CoAl [Pm-3m, #221], free-standing 1.2 nm thick (110) film, 6 atomic layers, with 8.9 N atoms/nm² adsorbed in an ordered layer on the top face, 300 K, current along [001] by r2SCAN on rescaled PBEsol geometries (remark: not checked against measurements) → ballistic Landauer conductance per width 6.91 G₀/nm, G$_{ballistic}$/A 0.447 ×10¹⁵ S/m², ballistic conductance per unit area relative to bulk 1.07, conductivity relative to bulk at the same constant relaxation time 0.679, G$_{bal}$/G$_{bal}$,clean along the same crystal direction 0.653
IrAl [Pm-3m, #221], free-standing 2.96 nm thick (110) film, 14 atomic layers, 300 K, current along [1-10] by RPBE on rescaled r2SCAN geometries (remark: not checked against measurements) → ballistic Landauer conductance per width 10.5 G₀/nm, G$_{ballistic}$/A 0.272 ×10¹⁵ S/m², ballistic conductance per unit area relative to bulk 0.846, conductivity relative to bulk at the same constant relaxation time 0.673
CoSi$_2$ [Fm-3m, #225], free-standing 0.61 nm thick (111) film, 6 atomic layers, both faces Si-terminated and cut 0.77 Å above the next Co layer, with 8.2 H atoms/nm² adsorbed in an ordered layer on the top face, 300 K, current along [1-21] by RPBE on rescaled r2SCAN geometries (remark: not checked against measurements) → ballistic-limit G/W (chemical potential shift Δμ = -0.2 eV) 5.75 G₀/nm, ballistic-limit G/W (chemical potential shift Δμ = -0.1 eV) 5.02 G₀/nm, ballistic-limit G/W (chemical potential shift Δμ = +0.1 eV) 3.95 G₀/nm, ballistic-limit G/W (chemical potential shift Δμ = +0.2 eV) 4.03 G₀/nm
MoP [P-6m2], free-standing 1.11 nm thick (0001) film, 7 atomic layers, both faces P-terminated, 300 K, current along [1-100] by DFT-r2SCAN (remark: not checked against measurements; very sensitive to the Fermi level) → ballistic-limit G/W (chemical potential shift Δμ = -0.2 eV) 8.11 G₀/nm, ballistic-limit G/W (chemical potential shift Δμ = -0.1 eV) 4.45 G₀/nm, ballistic-limit G/W (chemical potential shift Δμ = +0.1 eV) 5.66 G₀/nm, ballistic-limit G/W (chemical potential shift Δμ = +0.2 eV) 8.01 G₀/nm
NiSi2 [Fm-3m], free-standing 1.24 nm thick (111) film, 12 atomic layers, both faces Si-terminated and cut 0.78 Å above the next Ni layer, with 8 O atoms/nm² adsorbed in an ordered layer on the top face, 300 K, current along [1-21] by RPBE on rescaled r2SCAN geometries (remark: not checked against measurements) → ballistic-limit G/W (chemical potential shift Δμ = -0.2 eV) 5.49 G₀/nm, ballistic-limit G/W (chemical potential shift Δμ = -0.1 eV) 6.79 G₀/nm, ballistic-limit G/W (chemical potential shift Δμ = +0.1 eV) 7.92 G₀/nm, ballistic-limit G/W (chemical potential shift Δμ = +0.2 eV) 7.79 G₀/nm
Ru [P6$_3$/mmc, #194], free-standing 1.07 nm thick (0001) film, 5 atomic layers, with 7.9 F atoms/nm² adsorbed in an ordered layer on the top face, 300 K, current along [11-20] by RPBE on rescaled r2SCAN geometries (remark: not checked against measurements) → ballistic Landauer conductance per width 19.3 G₀/nm, G$_{ballistic}$/A 1.39 ×10¹⁵ S/m², ballistic conductance per unit area relative to bulk 0.967, conductivity relative to bulk at the same constant relaxation time 0.709, G$_{bal}$/G$_{bal}$,clean along the same crystal direction 0.798
MoSi$_2$ [I4/mmm, #139], free-standing 1.17 nm thick (001) film, 9 atomic layers, both faces Si-terminated and cut 1.29 Å above the next Mo layer, with 9.7 F atoms/nm² adsorbed in an ordered layer on the top face, 300 K, current along [010] by RPBE on rescaled r2SCAN geometries (remark: not checked against measurements) → ballistic Landauer conductance per width 5.43 G₀/nm, G$_{ballistic}$/A 0.356 ×10¹⁵ S/m², ballistic conductance per unit area relative to bulk 3.19, conductivity relative to bulk at the same constant relaxation time 2.31, G$_{bal}$/G$_{bal}$,clean along the same crystal direction 1.50
WC [P-6m2, #187], free-standing 0.76 nm thick (10-10) film, 6 atomic layers, unlike faces with the top one C-terminated, 300 K, current along [0001] by DFT-r2SCAN (remark: not checked against measurements; a lower magnetic state may have been missed; magnetic here, unlike the bulk, perhaps spuriously; functionals differ widely on its moments) → ballistic Landauer conductance per width 8.81 G₀/nm, G$_{ballistic}$/A 0.901 ×10¹⁵ S/m², ballistic conductance per unit area relative to bulk 4.07, conductivity relative to bulk at the same constant relaxation time 2.94, majority-spin ballistic conductance fraction G$_{maj}$/(G$_{maj}$ + G$_{min}$) 51 %
Ni2Si [Pnma], free-standing 0.49 nm thick (100) film, 12 atomic layers, both faces Ni-terminated and cut 0.63 Å above the next Ni layer, 300 K, current along [010] by DFT-r2SCAN (remark: not checked against measurements) → ballistic Landauer conductance per width 5.22 G₀/nm, G$_{ballistic}$/A 0.820 ×10¹⁵ S/m², ballistic conductance per unit area relative to bulk 1.26, conductivity relative to bulk at the same constant relaxation time 0.895
PtAl [P213], free-standing 1.71 nm thick (100) film, 14 atomic layers, both faces Al/Pt-terminated and cut 0.92 Å above the next Al/Pt layer, 300 K, current along the more conductive in-plane <100> axis by RPBE on rescaled r2SCAN geometries (remark: not checked against measurements) → ballistic Landauer conductance per width 5.43 G₀/nm, G$_{ballistic}$/A 0.243 ×10¹⁵ S/m², ballistic conductance per unit area relative to bulk 1.05, conductivity relative to bulk at the same constant relaxation time 1.10
TiN [Fm-3m], free-standing 1.48 nm thick (100) film, 7 atomic layers, 300 K, current along [011] by DFT-r2SCAN (remark: not checked against measurements) → ballistic Landauer conductance per width 23.8 G₀/nm, G$_{ballistic}$/A 1.24 ×10¹⁵ S/m², ballistic conductance per unit area relative to bulk 0.990, conductivity relative to bulk at the same constant relaxation time 0.915
NbAs [I4$_1$md, #109], free-standing 1.77 nm thick (001) film, 12 atomic layers, unlike faces with the top one Nb-terminated, with 8.3 O atoms/nm² adsorbed in an ordered layer on the top face, 300 K, current along the more conductive in-plane <100> axis by DFT-r2SCAN (remark: not checked against measurements) → ballistic-limit G/W (chemical potential shift Δμ = -0.2 eV) 6.56 G₀/nm, ballistic-limit G/W (chemical potential shift Δμ = -0.1 eV) 6.12 G₀/nm, ballistic-limit G/W (chemical potential shift Δμ = +0.1 eV) 4.81 G₀/nm, ballistic-limit G/W (chemical potential shift Δμ = +0.2 eV) 4.90 G₀/nm
Al$_3$Sc [Pm-3m, #221], free-standing 1.18 nm thick (111) film, 5 atomic layers, with 3.5 Cl atoms/nm² adsorbed in an ordered layer on the top face, 300 K, current along [10-1] by DFT-r2SCAN (remark: not checked against measurements) → ballistic Landauer conductance per width 4.30 G₀/nm, G$_{ballistic}$/A 0.282 ×10¹⁵ S/m², ballistic conductance per unit area relative to bulk 0.494, conductivity relative to bulk at the same constant relaxation time 0.214, G$_{bal}$/G$_{bal}$,clean along the same crystal direction 0.830
Pt [Fm-3m], free-standing 1.8 nm thick (110) film, 13 atomic layers, 300 K, current along [1-10] by r2SCAN on rescaled PBEsol geometries (remark: not checked against measurements) → ballistic Landauer conductance per width 42.1 G₀/nm, G$_{ballistic}$/A 1.80 ×10¹⁵ S/m², ballistic conductance per unit area relative to bulk 0.885, conductivity relative to bulk at the same constant relaxation time 0.765
Nb [Im-3m], free-standing 2.99 nm thick (100) film, 18 atomic layers, 300 K, current along [011] by RPBE on rescaled r2SCAN geometries (remark: not checked against measurements) → ballistic-limit G/W (chemical potential shift Δμ = -0.2 eV) 58.8 G₀/nm, ballistic-limit G/W (chemical potential shift Δμ = -0.1 eV) 54.3 G₀/nm, ballistic-limit G/W (chemical potential shift Δμ = +0.1 eV) 46.8 G₀/nm, ballistic-limit G/W (chemical potential shift Δμ = +0.2 eV) 39.4 G₀/nm
PtSi [Pnma, #62], free-standing 1.19 nm thick (001) film, 16 atomic layers, both faces Si-terminated and cut 0.66 Å above the next Pt layer, 300 K, current along [010] by PBEsol on rescaled r2SCAN geometries (remark: not checked against measurements) → ballistic-limit G/W (chemical potential shift Δμ = -0.2 eV) 7.97 G₀/nm, ballistic-limit G/W (chemical potential shift Δμ = -0.1 eV) 7.52 G₀/nm, ballistic-limit G/W (chemical potential shift Δμ = +0.1 eV) 6.77 G₀/nm, ballistic-limit G/W (chemical potential shift Δμ = +0.2 eV) 7.83 G₀/nm
CoSi [P213], free-standing 0.66 nm thick (100) film, 12 atomic layers, both faces Co/Si-terminated and cut 0.87 Å above the next Co/Si layer, 300 K, current along the less conductive in-plane <100> axis by DFT-r2SCAN (remark: not checked against measurements; magnetic here, unlike the bulk, perhaps spuriously; functionals differ widely on its moments) → ballistic-limit G/W (chemical potential shift Δμ = -0.2 eV) 2.73 G₀/nm, ballistic-limit G/W (chemical potential shift Δμ = -0.1 eV) 3.31 G₀/nm, ballistic-limit G/W (chemical potential shift Δμ = +0.1 eV) 3.01 G₀/nm, ballistic-limit G/W (chemical potential shift Δμ = +0.2 eV) 2.65 G₀/nm
Cu [Fm-3m, #225], free-standing 5.06 nm thick (110) film, 40 atomic layers, 300 K, current along [001] by DFT-r2SCAN (remark: not checked against measurements) → ballistic-limit G/W (chemical potential shift Δμ = -0.2 eV) 62.7 G₀/nm, ballistic-limit G/W (chemical potential shift Δμ = -0.1 eV) 63.8 G₀/nm, ballistic-limit G/W (chemical potential shift Δμ = +0.1 eV) 64.0 G₀/nm, ballistic-limit G/W (chemical potential shift Δμ = +0.2 eV) 64.3 G₀/nm
RuAl [Pm-3m, #221], free-standing 3.13 nm thick (100) film, 21 atomic layers, both faces Al-terminated, 300 K, current along [010] by PBEsol on rescaled r2SCAN geometries (remark: not checked against measurements) → ballistic-limit G/W (chemical potential shift Δμ = -0.2 eV) 52.7 G₀/nm, ballistic-limit G/W (chemical potential shift Δμ = -0.1 eV) 49.1 G₀/nm, ballistic-limit G/W (chemical potential shift Δμ = +0.1 eV) 39.9 G₀/nm, ballistic-limit G/W (chemical potential shift Δμ = +0.2 eV) 34.6 G₀/nm
Al [Fm-3m, #225], free-standing 2.99 nm thick (100) film, 15 atomic layers, 300 K, current along [011] by PBEsol on rescaled r2SCAN geometries (remark: not checked against measurements) → ballistic Landauer conductance per width 52.5 G₀/nm, G$_{ballistic}$/A 1.35 ×10¹⁵ S/m², ballistic conductance per unit area relative to bulk 0.927, conductivity relative to bulk at the same constant relaxation time 0.866
Ru2Si [Pnma], free-standing 0.4 nm thick (010) film, 2 atomic layers, 300 K, current along [001] by DFT-r2SCAN (remark: not checked against measurements; very sensitive to the Fermi level) → ballistic-limit G/W (chemical potential shift Δμ = -0.2 eV) 2.97 G₀/nm, ballistic-limit G/W (chemical potential shift Δμ = -0.1 eV) 2.22 G₀/nm, ballistic-limit G/W (chemical potential shift Δμ = +0.1 eV) 2.81 G₀/nm, ballistic-limit G/W (chemical potential shift Δμ = +0.2 eV) 4.16 G₀/nm
Ta [Im-3m, #229], free-standing 3.04 nm thick (110) film, 13 atomic layers, 300 K, current along [1-1-1] by PBEsol on rescaled r2SCAN geometries (remark: not checked against measurements; a lower magnetic state may have been missed) → ballistic Landauer conductance per width 55.5 G₀/nm, G$_{ballistic}$/A 1.43 ×10¹⁵ S/m², ballistic conductance per unit area relative to bulk 0.791, conductivity relative to bulk at the same constant relaxation time 0.656
WSi2 [I4/mmm], free-standing 0.68 nm thick (110) film, 3 atomic layers, 300 K, current along [1-10] by PBEsol + non-self-consistent spin-orbit coupling on rescaled r2SCAN geometries (remark: not checked against measurements) → ballistic-limit G/W (chemical potential shift Δμ = -0.2 eV) 7.40 G₀/nm, ballistic-limit G/W (chemical potential shift Δμ = -0.1 eV) 7.58 G₀/nm, ballistic-limit G/W (chemical potential shift Δμ = +0.1 eV) 4.49 G₀/nm, ballistic-limit G/W (chemical potential shift Δμ = +0.2 eV) 3.91 G₀/nm
CuAl$_2$ [I4/mcm, #140], free-standing 0.99 nm thick (110) film, 9 atomic layers, both faces Al-terminated and cut 1.35 Å above the next Al layer, with 4.9 F atoms/nm² adsorbed in an ordered layer on the top face, 300 K, current along [001] by PBEsol on rescaled r2SCAN geometries (remark: not checked against measurements) → ballistic Landauer conductance per width 7.41 G₀/nm, G$_{ballistic}$/A 0.579 ×10¹⁵ S/m², ballistic conductance per unit area relative to bulk 0.506, conductivity relative to bulk at the same constant relaxation time 0.294, G$_{bal}$/G$_{bal}$,clean along the same crystal direction 0.625
TiSi$_2$ [Fddd, #70], free-standing 1.7 nm thick (001) film, with a the shortest axis and c the longest, 8 atomic layers, with 5.1 H atoms/nm² adsorbed in an ordered layer on the top face, 300 K, current along [1-10] by RPBE on rescaled r2SCAN geometries (remark: not checked against measurements) → ballistic Landauer conductance per width 9.60 G₀/nm, G$_{ballistic}$/A 0.432 ×10¹⁵ S/m², ballistic conductance per unit area relative to bulk 0.705, conductivity relative to bulk at the same constant relaxation time 0.440, G$_{bal}$/G$_{bal}$,clean along the same crystal direction 0.914
TiAl [P4/mmm], free-standing 0.92 nm thick (111) film, indices of the four-atom cell, 4 atomic layers, 300 K, current along [11-2] by PBEsol on rescaled r2SCAN geometries (remark: not checked against measurements; functionals differ widely on its moments) → ballistic-limit G/W (chemical potential shift Δμ = -0.2 eV) 6.95 G₀/nm, ballistic-limit G/W (chemical potential shift Δμ = -0.1 eV) 7.01 G₀/nm, ballistic-limit G/W (chemical potential shift Δμ = +0.1 eV) 6.06 G₀/nm, ballistic-limit G/W (chemical potential shift Δμ = +0.2 eV) 6.54 G₀/nm
Rh [Fm-3m, #225], free-standing 0.66 nm thick (111) film, 3 atomic layers, with 8 O atoms/nm² adsorbed in an ordered layer on the top face, 300 K, current along [1-21] by DFT-r2SCAN (remark: not checked against measurements; magnetic here, unlike the bulk, perhaps spuriously; functionals differ widely on its moments) → ballistic-limit G/W (chemical potential shift Δμ = -0.2 eV) 13.5 G₀/nm, ballistic-limit G/W (chemical potential shift Δμ = -0.1 eV) 13.3 G₀/nm, ballistic-limit G/W (chemical potential shift Δμ = +0.1 eV) 12.1 G₀/nm, ballistic-limit G/W (chemical potential shift Δμ = +0.2 eV) 11.6 G₀/nm
Mo [Im-3m, #229], free-standing 1.12 nm thick (110) film, 5 atomic layers, 300 K, current along [1-1-1] by PBEsol on rescaled r2SCAN geometries (remark: not checked against measurements) → ballistic Landauer conductance per width 20.3 G₀/nm, G$_{ballistic}$/A 1.42 ×10¹⁵ S/m², ballistic conductance per unit area relative to bulk 1.10, conductivity relative to bulk at the same constant relaxation time 0.923
TiSi [Pnma, #62], free-standing 0.33 nm thick (100) film, 4 atomic layers, both faces Ti-terminated and cut 0.86 Å above the next Si layer, 300 K, current along [001] by PBEsol on rescaled r2SCAN geometries (remark: not checked against measurements; very sensitive to the Fermi level) → ballistic-limit G/W (chemical potential shift Δμ = -0.2 eV) 3.04 G₀/nm, ballistic-limit G/W (chemical potential shift Δμ = -0.1 eV) 1.93 G₀/nm, ballistic-limit G/W (chemical potential shift Δμ = +0.1 eV) 1.40 G₀/nm, ballistic-limit G/W (chemical potential shift Δμ = +0.2 eV) 3.56 G₀/nm
NiAl [Pm-3m, #221], free-standing 3.04 nm thick (110) film, 15 atomic layers, with 8.6 F atoms/nm² adsorbed in an ordered layer on the top face, 300 K, current along [001] by PBEsol on rescaled r2SCAN geometries (remark: not checked against measurements) → ballistic-limit G/W (chemical potential shift Δμ = -0.2 eV) 32.4 G₀/nm, ballistic-limit G/W (chemical potential shift Δμ = -0.1 eV) 33.8 G₀/nm, ballistic-limit G/W (chemical potential shift Δμ = +0.1 eV) 33.8 G₀/nm, ballistic-limit G/W (chemical potential shift Δμ = +0.2 eV) 33.4 G₀/nm
Ir [Fm-3m, #225], free-standing 0.27 nm thick (110) film, 2 atomic layers, 300 K, current along [1-10] by PBEsol + non-self-consistent spin-orbit coupling on rescaled r2SCAN geometries (remark: not checked against measurements) → ballistic-limit G/W (chemical potential shift Δμ = -0.2 eV) 5.30 G₀/nm, ballistic-limit G/W (chemical potential shift Δμ = -0.1 eV) 5.82 G₀/nm, ballistic-limit G/W (chemical potential shift Δμ = +0.1 eV) 6.57 G₀/nm, ballistic-limit G/W (chemical potential shift Δμ = +0.2 eV) 6.76 G₀/nm
ZrN [Fm-3m, #225], free-standing 1.37 nm thick (100) film, 6 atomic layers, 300 K, current along [001] by DFT-r2SCAN (remark: not checked against measurements) → ballistic Landauer conductance per width 15.0 G₀/nm, G$_{ballistic}$/A 0.848 ×10¹⁵ S/m², ballistic conductance per unit area relative to bulk 0.807, conductivity relative to bulk at the same constant relaxation time 0.753